DFT results

With DFT-PBEsol, we obtain for the band of the symmetric C-H stretch of CH3 bonded to O (2 modes per cell) at the reacting site after the step O-Hf(OMe)3* + H2S → O-Hf(OMe)2(SH)* + MeOH (earlier: Hf(OMe)4 monomer binds at O-H and loses OMe as MeOH) on OH-terminated α-cristobalite SiO2(101) with 4.9 single Si-OH groups per nm² (A_cell = 1.6 nm²) (remark: such values missed their lab check in r2SCAN+rVV10; the product may have lower forms) an intensity-weighted centroid of the harmonic frequencies of 2914 cm⁻¹.